Calculated properties

Compound & Space group & System & Method & Remark & Result \\
\hline
pentacopper silicide & Cm, No. 8 & Al_{Si} defect, 1 in 6 & DFT (r2SCAN) & - & DOS near EF (about ±0.4 eV) 0.279 states/eV per atom \\
niobium diphosphide & P-1, No. 2 & - & hybrid DFT (HSE06) & - & theoretical band gap 0.00 eV \\
digallium pentatelluride & I4/m, No. 87 & vanadium substituting for tellurium (3-fold site), 1 in 20 & hybrid DFT (HSE06) & - & unit-cell parameter a 8.012 Å; unit-cell edge length c 6.873 Å; average of the 2 shortest interatomic distances from the doping site 2.767 Å; relative change in volume per atom -3.473 % \\
GaAl4P2Sb2As & C2, No. 5 & - & hybrid DFT (HSE06) & - & ΔEf -0.44 eV atom⁻¹ \\
Ta2VC2Si & I4mm, No. 107 & v_{Si}^× defect, 30-atom cell & DFT (PBEsol) & - & DOS near EF (about ±0.4 eV) 0.418 states/eV per atom \\
CdZn5SSe5 & P3m1, No. 156 & V_{Zn}^× defect (site 5 of 5), 36-atom cell, from the pure elements & PET-OMat-S (machine-learned potential) & - & E_f 3.11 eV \\
Mn2ZrGe2 & I4/mmm, No. 139 & - & DFT (r2SCAN) & - & average volume per atom 15.6 Å^3/atom \\
LaSc2Al2 & P4/mbm, No. 127 & - & GAM & doubtful: it includes the strain energy of another functional's geometry & ΔEf -0.20 eV atom⁻¹ \\